DFT results

Formula	Symmetry	Theory	Remark	Heat of formation [eV/atom]	experimental value
monoclinic SrCo3Rh2P2	Cm, no. 8	r2SCAN meta-GGA	-	-0.5	-
rhombohedral GeSi13	R3m, no. 160	DFT-LDA	-	0.0	-
IrAl6Si2	P-62m	HSE06 hybrid DFT	doubtful: it includes the strain energy of another functional's geometry	-0.3	-
triclinic Mg2Ag3PdAl4	P1, no. 1	MACE-MPA-0 (machine-learned potential)	doubtful	-0.2	-
Mg3ZnIn	C2/m	HSE06 hybrid DFT	doubtful: it includes the strain energy of another functional's geometry	-0.1	-
monoclinic Ag3In2GaSe6	C2, no. 5	DFT (PBEsol)	-	-0.4	-
tetragonal Ca4ZnO5	I4, no. 79	DFT-LDA	doubtful: it includes the strain energy of another functional's geometry	-3.0	-
tetragonal Zr2N2O	I4/mmm, no. 139	r2SCAN+D3(BJ)-ATM	-	-2.4	-
monoclinic Ge2Si2C	Cm, no. 8	r2SCAN+rVV10	-	0.3	-
tetragonal NaFeP	P4/nmm, no. 129	WC	doubtful: it includes the strain energy of another functional's geometry	-0.5	-
V2Ru	Cmcm	SevenNet-0 (machine-learned potential)	-	-0.3	-
monoclinic La2Co7PtSi2	C2/m, no. 12	MACE-MPA-0 (machine-learned potential)	-	-0.4	-
hexagonal TaAl	P63/mmc, no. 194	HSE06 hybrid DFT	doubtful: it includes the strain energy of another functional's geometry	-0.3	TaAl (phase not stated): formation enthalpy = -19.2 kcal/mol (298 K)
orthorhombic TiIr	Cmcm, no. 63	r2SCAN+SOC	doubtful: it includes the strain energy of another functional's geometry	-1.0	-
orthorhombic Ni5GeAs2	Immm, no. 71	DFT-LDA	doubtful: it includes the strain energy of another functional's geometry	-0.3	-
tetragonal IrCuZnGa	I-4m2, no. 119	r2SCAN+SOC	-	-0.3	-
monoclinic Sr2Ba3CdPb2Te8	C2/m, no. 12	OFR2	doubtful: it includes the strain energy of another functional's geometry	-1.3	-
tetragonal Hf3B2	P4/mbm, no. 127	DFT (PBEsol)	-	-0.5	-
Ni3PtSi4Ge4	I4/mmm	MACE-MPA-0 (machine-learned potential)	-	-0.3	-
rhombohedral MgPbSe2	R3m, no. 160	DFT-LDA	doubtful: it includes the strain energy of another functional's geometry	-0.8	-
orthorhombic Cu4GaGe	Imma, no. 74	optB86b-vdW	doubtful: it includes the strain energy of another functional's geometry	0.0	-
tetragonal CuIn5	I4/mcm, no. 140	PET-OMat-S (machine-learned potential)	-	0.0	-
orthorhombic Ag2CdSiS4	Pmn21, no. 31	AM05	doubtful: it includes the strain energy of another functional's geometry	-0.4	-
Ag2CdGeTe4	I-4	r2SCAN+D3(BJ)	doubtful: it includes the strain energy of another functional's geometry	-0.2	-